Computed values

Task: estimate the SOGGA11 result for Cs2SeS2 in No. 36 (uniaxial [001] strain of -3%, laterally clamped) (remark: doubtful: it relaxed to a cell whose proportions differ from the given one's by over 8%).
Answer: strain energy 2.248 meV per atom and uniaxial stress (tension positive) -0.301 GPa

Q: What does r2SCAN give for Mn3Co2PtNi2 in No. 42 (-1.2% (001) biaxial strain) (remark: doubtful: it relaxed to a cell whose proportions differ from the given one's by over 8%)?
A: The net magnetic moment μ is 0.00 Bohr magnetons per atom.